Simulation summary

Formula & Symmetry & Case & Theory & Result & expt. \\
\hline
hexagonal LiBaBi & P6$_{3}$/mmc, #194 & - & LDA (VWN) & theoretical lowest direct band-gap energy E$_{dir}$ 0.587 eV & - \\
monoclinic AuPS$_{2}$ & Pm, #6 & - & PBEsol+D3(BJ) & theoretical lowest direct band-gap energy E$_{dir}$ 0.680 eV & - \\
cesium silver bismuth chloride double perovskite & Fm$\bar{3}$m, #225 & - & HSE & theoretical lowest direct band-gap energy E$_{dir}$ 3.821 eV & - \\
triclinic C$_{14}$H$_{4}$S$_{12}$ & P$\bar{1}$, #2 & +2.4% (010) biaxial strain, out-of-plane dimension fixed & HSE06+D3(BJ) & theoretical lowest direct band-gap energy E$_{dir}$ 2.075 eV & - \\
orthorhombic indium oxide (In$_{2}$O$_{3}$) & Cmc2$_{1}$, #36 & +3% (001) biaxial strain, out-of-plane dimension fixed & evGW0@r2SCAN & theoretical lowest direct band-gap energy E$_{dir}$ 2.598 eV & unstrained In2O3 (cubic, Ia-3): band gap 2.8 eV \\
monoclinic HfZr$_{2}$S$_{2}$Te$_{4}$ & Cm, #8 & +2.4% (001) biaxial strain, out-of-plane dimension fixed & HSE06+D3(BJ) & theoretical lowest direct band-gap energy E$_{dir}$ 0.725 eV & - \\
monoclinic Sr$_{2}$PbB$_{3}$P$_{3}$O$_{15}$ & C2, #5 & +1% axial strain in the [100] direction & HSEsol & theoretical lowest direct band-gap energy E$_{dir}$ 6.726 eV & - \\
monoclinic C$_{20}$H$_{12}$F$_{2}$N$_{4}$O$_{4}$ & C2/c, #15 & - & HSE06+D3(BJ) & theoretical lowest direct band-gap energy E$_{dir}$ 2.510 eV & - \\
orthorhombic AgNCO & Cmcm, #63 & - & DD-r2SCANH+SOC & theoretical lowest direct band-gap energy E$_{dir}$ 4.352 eV & - \\
orthorhombic C$_{2}$H$_{6}$Br$_{5}$SeTa & Cmc2$_{1}$, #36 & - & RS-DDH & theoretical lowest direct band-gap energy E$_{dir}$ 3.826 eV & - \\
tetragonal Sr$_{2}$OTe & P4/nmm, #129 & at 4 gigapascals & GW (G0W0@PBEsol) & theoretical lowest direct band-gap energy E$_{dir}$ 2.954 eV; median of the energy distribution of optical transitions 7.049 eV & - \\
rhombohedral CaTl$_{2}$Se$_{2}$O$_{8}$ & R$\bar{3}$m, #166 & - & HISS+SOC & theoretical lowest direct band-gap energy E$_{dir}$ 5.838 eV; C$_{11}$ 42.62 GPa; C$_{12}$ 38.50 GPa; C$_{13}$ 8.68 GPa; C$_{33}$ 19.33 GPa; C$_{44}$ 3.63 GPa & - \\
tetragonal Zn$_{5}$OTe$_{4}$ & I$\bar{4}$, #82 & - & HSE & theoretical lowest direct band-gap energy E$_{dir}$ 1.512 eV; median of the energy distribution of optical transitions 5.294 eV & - \\
rhombohedral ordered MgZr$_{0.5}$Ti$_{0.5}$O$_{3}$ & R3, #146 & - & HSE & theoretical lowest direct band-gap energy E$_{dir}$ 5.388 eV; median of the energy distribution of optical transitions 9.236 eV & - \\
trigonal AlB$_{2}$N$_{2}$P & P3m1, #156 & - & HSE & theoretical lowest direct band-gap energy E$_{dir}$ 2.293 eV & - \\
15R-zinc sulfide & - & [1$\bar{1}$00], [11$\bar{2}$0] shear strain component = +1.5% & WC & theoretical lowest direct band-gap energy E$_{dir}$ 2.404 eV & unstrained ZnS (sphalerite, F-43m): band gap 3.6 eV \\
calcium hexafluorosilicate & R-3 & - & HSE & theoretical lowest direct band-gap energy E$_{dir}$ 9.776 eV & - \\
hexagonal Ba$_{2}$TlPCl$_{2}$ & P$\bar{6}$m2, #187 & uniaxial [1$\bar{1}$00] strain of -2.25%, laterally clamped & PBE0@PBE & theoretical lowest direct band-gap energy E$_{dir}$ 2.025 eV & - \\
CuLa3Se7Sn & P63 & ε_biax = -1% in the (0001) plane & HSE & theoretical lowest direct band-gap energy E$_{dir}$ 2.222 eV & - \\
monoclinic TeAsI & P2$_{1}$/m, #11 & (100) plane strained biaxially by +2.4% & GW (G0W0@r2SCAN) & theoretical lowest direct band-gap energy E$_{dir}$ 1.412 eV & - \\
rhombohedral Hg$_{2}$Mg$_{5}$S$_{4}$Se$_{3}$ & R3m, #160 & - & r²SCAN & theoretical lowest direct band-gap energy E$_{dir}$ 0.661 eV & - \\
CsRbV2N4 & F-43m & -3.6% biaxial strain in the (001) plane, other dimensions held & MS-PBEl & theoretical lowest direct band-gap energy E$_{dir}$ 0.800 eV & - \\
hexagonal SnSSe & P6$_{3}$mc, #186 & (0001) plane strained biaxially by +1% & LDA & theoretical lowest direct band-gap energy E$_{dir}$ 0.893 eV & - \\
Na3TaF8 & C2/c & -1% biaxial strain in the (100) plane & HSE & theoretical lowest direct band-gap energy E$_{dir}$ 7.181 eV & - \\